HSE06 (relaxed in HSE06) + transition-state theory with r²SCAN prefactors predicts that oxygen vacancy in amorphous In–Ga–Zn–O (In:Ga:Zn = 1:3:2) (168-atom model no. 8) (remark: a learned potential made the glass; not checked against measurements) has an E_a from an Arrhenius fit of the defect diffusivity over 100–400 °C, charge state +2 of 1.54 eV and a log₁₀(D₀ / cm² s⁻¹) for charge state +2, 100–400 °C of -1.3.

HISS + transition-state theory with r²SCAN prefactors predicts that interstitial H in a non-crystalline In-Ga-Zn mixed oxide (In:Ga:Zn = 2:2:1 by moles of metal) (mean of the samples) (remark: a learned potential made the glass; the activation energy is too high, to judge by measurements) has an E_a from an Arrhenius fit of the defect diffusivity over 100–400 °C, charge state +1 of 1.40 eV.